First-principles data

Within r²SCAN+rVV10, a C atom (in C12H30HfN3; bonded to 2 H, N, C and Hf) of the adsorbed product of the step O-H* + Hf(NEt2)4 → O-Hf(NEt2)3* + HNEt2 on OH-terminated m-HfO2(-111) (terminal OH: 2.3 nm⁻², bridging OH: 2.3 nm⁻²) (θ = 0.76 nm⁻²) (remark: the product may have lower forms) is found to have a length of the shortest carbon–hydrogen bond of 1.10 Å, a longest C–H bond length of 1.11 Å, a bond distance R(C–N) of 1.48 Å, a C–C bond length of 1.52 Å, a bond distance R(C–Hf) of 2.50 Å and a height relative to the topmost heavy atom of the surface before adsorption of 1.3 Å.
The band of the Si-O stretch of OH bonded to Hf and Si (mixed with the motion of the slab's own bonds; one mode per cell) at the reacting site after the step O-H* + Hf(NEtMe)4 → O-Hf(NEtMe)3* + HNEtMe on α-cristobalite SiO2(101) with 4.9 single silanols per nm² (1.6 nm² cell) was studied in r²SCAN+rVV10 (remark: not checked against measurements; the product may have lower forms), where its IR intensity per cell with the field normal to the surface equals 100 km/mol.
Within ωB97M-V//ωB97X-D3(BJ), the gas-phase electron-impact dissociative ionization AlBr3(C2H4) + e⁻ → Br⁺ + AlBr2(C2H4) + 2e⁻ (remark: not checked against measurements) is found to have a 0 K thermochemical threshold energy of 15.36 eV.
the gas-phase abstraction Al(CH3CH(CH3)O)(CH3)2 + CH3 → Al(CH3CH(CH3)O)(CH2)(CH3) + CH4 was studied in PBE0-D3(BJ)//ωB97X-D3(BJ), where its heat of reaction ΔH at 298 K equals -23.6 kJ/mol.
Cu(hfac)(vtms) adsorbed on Al-terminated θ-CuAl2(001) precovered with 21.9 Cu per nm² (1.83 nm² cell, hfac: hexafluoroacetylacetonate, vtms: vinyltrimethylsilane, SiC5H12) was studied in rev-vdW-DF2 (remark: the surface itself rearranges; the layer rearranges into a lower form than its reference; it may split as it lands; the layer is metastable), where its longest oxygen-carbon bond length in the adsorbate equals 1.28 Å, its Cu–O bond distance in the adsorbate equals 2.10 Å and its longest carbon-fluorine bond length in the adsorbate equals 1.37 Å.
A Ga atom (bonded to 5 O at 1.87 to 2.12 Å) in amorphous In-Ga-Zn-O (In:Ga:Zn = 2:2:1) (defect-free, melt-quenched sample 6) was studied in LAK on r²SCAN geometries (remark: such values missed their lab check; a learned potential made the glass), where its ⁷¹Ga NMR quadrupolar coupling parameter C_Q equals 16.2 MHz.
gaseous NiH (name: nickel monohydride) was studied in B2GP-PLYP-D3(BJ)//ωB97X-D3(BJ) (remark: not checked against measurements; a ground state's spin is unsure; spin-contaminated; an electronic state is unsure), where its negative-ion vertical detachment energy equals 0.65 eV.
Within DD-RSH-CAM, Be on C's site in 3C-SiC in F-43m (remark: a charge may not be stable) is found to have a (+/0) level relative to the valence band maximum of 1.38 eV and a (+/0) level's depth below the conduction band minimum of 1.07 eV.
A surface Si atom (bonded to 3 N, and to O of the adsorbate; 1.7 Å below the adsorbate-free surface's top heavy atom; one of 2 alike) beside reacted O3 (split into O (on Si) and O2 (on N and Si)) on pristine β-Si3N4(0001) (θ = 0.67 nm⁻²) was studied in r²SCAN ΔSCF on r²SCAN+rVV10 geometries (remark: its lab check passed, but had no case like this; the surface is metastable, as it has a lower form; other products may be lower), where its Si 2p3/2 binding energy (referenced to the vacuum level of the adsorbate-free surface, calibrated to one measured line) equals 107.25 eV, its Si 2p3/2 chemical shift referenced to the substrate's own Si 2p3/2 line equals 0.44 eV, its initial-state contribution to the Si 2p3/2 core-level shift relative to the substrate peak equals 0.27 eV and its final-state contribution to the Si 2p3/2 core-level shift relative to the substrate peak equals 0.17 eV.
A vanadium dopant on a Si site in sinoite (disilicon dinitride oxide) was studied in r²SCAN with HSE06 band edges (remark: less sure for a partly filled d or f shell; a charge may not be stable; the carriers may be the host's own; the host's gap may be too narrow; this method missed its lab check), where its (−/2−) level relative to the valence band maximum equals 6.43 eV and its (−/2−) level's depth below the conduction band minimum equals 0.18 eV.
Within PBE0-D3(BJ)/SMD//B3LYP-D4, the wet-etch reaction in which aqueous HF2⁻ breaks the Ge-Ge bond of germanium modeled as a GeH(GeH3)2-GeH3 cluster (explicit solvation by 3 extra waters, 1 molar etchant, direct channel, not via an adduct) (remark: this method missed its lab check; ωB97M-V's barriers for Ge and SiGe are far above those from measured etch rates) is found to have a Δ‡G at 25 °C (greatest increase from the reactants or any preceding local minimum) of 166.7 kJ/mol and a log10 of the Eyring rate constant per bond (s⁻¹) at 25 °C and 1 M etchant of -16.4.
Within DFT (r2SCAN), C replacing O near the interface of an amorphous HfO2 layer on amorphous In2O3 (distance from interface 1 into the amorphous In2O3: 6.4 Å) (remark: one site in one model; shallow levels aren't counted; includes a wider rearrangement of the stack) is found to have a thermodynamically stable charge state for all Fermi levels in the gap of amorphous In2O3 of 4 e.